{"compound": "Fe2O3", "space_group": "R-3c", "system": "(10-11) surface, 7.8 Å film", "method": "WC", "density of states within about 0.2 eV of the Fermi level [states/eV per atom]": 0.618, "spin polarisation near the Fermi level [%]": -52.51, "largest spin moment on one atom [μB]": 2.423}
{"compound": "monoclinic Ta2Nb4CN5", "space_group": "C2/m", "system": "(100) slab, 5.6 Å film", "method": "hybrid DFT (HSE06)", "calculated band gap [eV]": 0.00}
{"compound": "monoclinic Mo7Ag", "space_group": "C2/m", "system": "Li atom occupying an Ag lattice site, 1 in 4", "method": "r2SCAN+SOC", "density of states within about 0.4 eV of the Fermi level [states/eV per atom]": 0.664}
{"compound": "rhombohedral Ba2ScBiO6", "space_group": "R-3", "system": "N atom occupying an O lattice site, 1 in 18", "method": "DFT (PBEsol)", "lattice constant a [Å]": 5.911, "lattice constant c [Å]": 14.49, "mean distance from the doped site to its 2 nearest neighbours [Å]": 2.143, "change in volume per atom [%]": 0.697}
{"compound": "tetragonal CsK2CoO2", "space_group": "I4/mmm", "method": "DFT (r2SCAN)", "largest spin moment on one atom [μB]": 1.754}
{"compound": "monoclinic Fe2Co2Al7", "space_group": "C2/m", "system": "(010) slab, 11.1 Å film", "method": "DFT (r2SCAN)", "net moment [μB per atom]": 0.54}
{"compound": "hexagonal tungsten carbide", "space_group": "P-6m2", "system": "Re atom occupying a W lattice site, 1 in 18", "method": "vdW-DF-cx", "density of states within about 0.4 eV of the Fermi level [states/eV per atom]": 0.139}
{"compound": "orthorhombic Nb5Ge", "space_group": "Cmmm", "system": "neutral vacancy on the Nb sublattice (site 1 of 3), 24-atom cell, Ge-rich", "method": "DFT (PBEsol)", "defect formation energy [eV]": 1.39}
{"compound": "tetragonal Ta3Ag2", "space_group": "I4/mmm", "system": "(110) slab, 9.5 Å film", "method": "r2SCAN+SOC", "density of states within about 0.2 eV of the Fermi level [states/eV per atom]": 0.611}
{"compound": "monoclinic Ba2NiB2O6", "space_group": "C2/m", "system": "(010) slab, 7.9 Å film", "method": "hybrid DFT (HSE06)", "ionization potential [eV]": 6.12}
{"compound": "Mg2VI6", "space_group": "P-31m", "method": "HISS", "calculated widest gap near the Fermi level [eV]": 4.923, "calculated gap between filled and empty levels [eV]": 4.923, "largest spin moment on one atom [μB]": 2.825}
{"compound": "monoclinic Ca3Ga2Ge4", "space_group": "C2/m", "method": "HISS", "calculated band gap [eV]": 0.00}